GeSe, sheet, +3.2% biaxial strain in its plane; DFT-PBEsol; mean nearest-neighbour (NN) spacing 2.496 Å; thickness between the outermost atoms 2.571 Å; minimum distance from Se to its nearest neighbors 2.496 Å; longest Se bond length in the first coordination shell 2.683 Å
YLuAl₂O₆ [No. 121], constrained to the LaLuAl₂O₆ lattice; DFT-PBE; mean nearest-neighbour (NN) spacing 1.999 Å; average Y-site bond length (12 nearest neighbors) 2.674 Å
PbAl₂HfO₆ [No. 155], constrained to the BaAl₂HfO₆ lattice; DFT-PBEsol; mean nearest-neighbour (NN) spacing 1.993 Å; average Pb-site bond length (12 nearest neighbors) 2.710 Å
Sn5SSeTe3 [I4mm], on the lattice of Pb5SSeTe3; DFT-PBE; mean nearest-neighbour (NN) spacing 2.910 Å; average Sn-site bond length (6 nearest neighbors) 3.214 Å
Ti₂CoPtSi₂ [No. 11], ε = +3.6% along [100], all other strain components zero; DFT-PBEsol; mean nearest-neighbour (NN) spacing 2.406 Å; minimum distance from Si to its nearest neighbors 2.252 Å; longest Si bond length in the first coordination shell 2.756 Å
Al5As2Sb3 [I-4m2], +1.5% biaxial strain in the (001) plane, other dimensions held; DFT-PBEsol; mean nearest-neighbour (NN) spacing 2.589 Å; minimum distance from Sb to its nearest neighbors 2.664 Å; longest Sb bond length in the first coordination shell 2.667 Å
Nb₅C₆ [No. 193], constrained to the Nb₅N₆ lattice; DFT-PBEsol; mean nearest-neighbour (NN) spacing 2.145 Å; average C-site bond length (5 nearest neighbors) 2.154 Å
Mo2ReS5Se [P3m1], +5.4% shear strain between [1-100] and [0001]; PBE+D3(BJ); mean nearest-neighbour (NN) spacing 2.405 Å; minimum distance from Se to its nearest neighbors 2.515 Å; longest Se bond length in the first coordination shell 2.525 Å
Co₂InNi [No. 65], constrained to the Co₂PdNi lattice; DFT-PBEsol; mean nearest-neighbour (NN) spacing 2.507 Å; average In-site bond length (12 nearest neighbors) 2.542 Å
Janus PtSSe [No. 156], +2.4% (0001) biaxial strain, out-of-plane dimension fixed; PBE+D3(BJ); mean nearest-neighbour (NN) spacing 2.476 Å; minimum distance from Pt to its nearest neighbors 2.456 Å; longest Pt bond length in the first coordination shell 2.518 Å
NbAl5 [R-3c], on the lattice of VAl5; DFT-PBE; mean nearest-neighbour (NN) spacing 2.697 Å; average Nb-site bond length (12 nearest neighbors) 2.789 Å
ZrTi₂N₃ [No. 139], ε = -4.5% along [100], all other strain components zero; DFT-PBEsol; mean nearest-neighbour (NN) spacing 2.070 Å; minimum distance from Zr to its nearest neighbors 2.128 Å; longest Zr bond length in the first coordination shell 2.211 Å
NbVN₂ [No. 25], +1.6% (001) biaxial strain, out-of-plane dimension fixed; DFT-PBE; mean nearest-neighbour (NN) spacing 2.159 Å; minimum distance from N to its nearest neighbors 2.133 Å; longest N bond length in the first coordination shell 2.210 Å
TiTa₅Ru₆ [No. 10], -3% (010) biaxial strain, out-of-plane dimension fixed; DFT-r2SCAN; mean nearest-neighbour (NN) spacing 2.573 Å; minimum distance from Ru to its nearest neighbors 2.505 Å; longest Ru bond length in the first coordination shell 3.033 Å
Al₃PAs₂ [No. 156], +2.4% (0001) biaxial strain, out-of-plane dimension fixed; DFT-PBEsol; mean nearest-neighbour (NN) spacing 2.445 Å; minimum distance from As to its nearest neighbors 2.479 Å; longest As bond length in the first coordination shell 2.486 Å
VReTe4 [P-6m2], on the lattice of MoReTe4; rev-vdW-DF2; mean nearest-neighbour (NN) spacing 2.703 Å; average V-site bond length (6 nearest neighbors) 2.705 Å
bismuth telluroiodide [No. 14], constrained to the AuTeI lattice; PBE+D3(BJ); mean nearest-neighbour (NN) spacing 2.953 Å; average Bi-site bond length (4 nearest neighbors) 3.029 Å
greenockite (cadmium sulfide), +1.6% (0001) biaxial strain, out-of-plane dimension fixed; DFT-PBE; mean nearest-neighbour (NN) spacing 2.596 Å; minimum distance from Cd to its nearest neighbors 2.596 Å; longest Cd bond length in the first coordination shell 2.597 Å
CuGaS2 [I-42d], on the lattice of CuInS2; DFT-PBE; mean nearest-neighbour (NN) spacing 2.417 Å; average Ga-site bond length (4 nearest neighbors) 2.413 Å
chromium niobate [No. 119], +1% (110) biaxial strain, out-of-plane dimension fixed; DFT-r2SCAN; mean nearest-neighbour (NN) spacing 1.987 Å; minimum distance from O to its nearest neighbors 1.977 Å; longest O bond length in the first coordination shell 2.013 Å
Li₂Cu₂NCl [No. 71], +1.5% (010) biaxial strain, out-of-plane dimension fixed; DFT-PBEsol; mean nearest-neighbour (NN) spacing 1.942 Å; minimum distance from Li to its nearest neighbors 2.001 Å; longest Li bond length in the first coordination shell 2.027 Å
Ta3NbO10 [Amm2], -3.6% biaxial strain in the (001) plane, other dimensions held; DFT-PBEsol; mean nearest-neighbour (NN) spacing 1.850 Å; minimum distance from O to its nearest neighbors 1.830 Å; longest O bond length in the first coordination shell 1.967 Å
FeB-type hafnium monosilicide, applied [001]–[010] shear of +4.5%; DFT-PBEsol; mean nearest-neighbour (NN) spacing 2.535 Å; minimum distance from Si to its nearest neighbors 2.405 Å; longest Si bond length in the first coordination shell 2.873 Å
CdSn₅O₆ [No. 25], -4.5% (001) biaxial strain, out-of-plane dimension fixed; PBE+D3(BJ); mean nearest-neighbour (NN) spacing 2.148 Å; minimum distance from O to its nearest neighbors 2.106 Å; longest O bond length in the first coordination shell 2.642 Å
hcp Ru [P63/mmc], +1.5% biaxial strain in the (10-10) plane, other dimensions held; DFT-r2SCAN; mean nearest-neighbour (NN) spacing 2.672 Å; minimum distance from Ru to its nearest neighbors 2.672 Å; longest Ru bond length in the first coordination shell 2.749 Å
PtCoNi₂Si₄ [No. 6], ε = +1.6% along [010], all other strain components zero; DFT-PBEsol; mean nearest-neighbour (NN) spacing 2.298 Å; minimum distance from Si to its nearest neighbors 2.234 Å; longest Si bond length in the first coordination shell 2.617 Å
hafnium carbide [No. 225], constrained to the NbC lattice; DFT-PBE; mean nearest-neighbour (NN) spacing 2.241 Å; average Hf-site bond length (6 nearest neighbors) 2.241 Å
BaCeO₂F₂ [No. 160], +1% (10-10) biaxial strain, out-of-plane dimension fixed; DFT-PBE; mean nearest-neighbour (NN) spacing 2.363 Å; minimum distance from O to its nearest neighbors 2.062 Å; longest O bond length in the first coordination shell 2.934 Å
ZrSnO₄ [No. 65], constrained to the GeSnO₄ lattice; DFT-PBE; mean nearest-neighbour (NN) spacing 1.994 Å; average Zr-site bond length (6 nearest neighbors) 2.016 Å
ReMoO6 [P4/nmm]; DFT-PBE (remark: doubtful); mean nearest-neighbour (NN) spacing 1.826 Å; average Re-site bond length (5 nearest neighbors) 1.855 Å
Sn₂Si₇C [No. 1], +2.4% (001) biaxial strain, out-of-plane dimension fixed; DFT-r2SCAN; mean nearest-neighbour (NN) spacing 2.266 Å; minimum distance from Si to its nearest neighbors 1.930 Å; longest Si bond length in the first coordination shell 2.620 Å
LaYAl₂O₆ [No. 44], +1.5% (001) biaxial strain, out-of-plane dimension fixed; DFT-PBE; mean nearest-neighbour (NN) spacing 2.016 Å; minimum distance from O to its nearest neighbors 1.929 Å; longest O bond length in the first coordination shell 1.981 Å